amorphous Si3N4, surface groups: 4.3 NH2/nm² + 4.3 NH/nm², Hf(NO3)4 adsorbed on a full inhibitor layer of acetic acid (bound by AcOH + NH2* → C2H3O2* + NH3; 4.3 per nm²), less one molecule per cell,, in-plane cell area 1.16 nm² by r2SCAN+rVV10 (remark: one patch of a glass that a learned potential made; the slab has a lower form) → shortest distance from the molecule's O to the surface's Si 2.08 Å, closest approach of the molecule's Hf to any inhibitor O atom 2.21 Å, shortest distance from the molecule's Hf to the surface's N 2.28 Å, Hf height of the precursor above the pristine layer's top heavy atom -0.6 Å, net charge of the adsorbed molecule by Bader charge analysis -0.27 e